First-principles data

Calculations on SiMe4 adsorbed on fluorinated monoclinic HfO2(001), with 7.6 bridging F per nm² (coverage 0.95 per nm², intact) with r2SCAN+rVV10 (remark: one of several forms of this termination; the surface is metastable, as it has a lower form) yield a shortest C_ads–Hf_surf bond distance of 2.81 Å and a largest Si-C bond length change upon adsorption of 0.021 Å. Calculations on surface-bound cyclo-C(CH₃)CH₂CH₂CHCH on Si-terminated, (210)-oriented HfSi (unit cell with b < c < a) with rev-vdW-DF2 yield a smallest bond length between C of the adsorbate and Hf of the surface of 2.51 Å, a smallest bond length between C of the adsorbate and Si of the surface of 2.05 Å and a longest intra-adsorbate C-C bond length of 1.55 Å.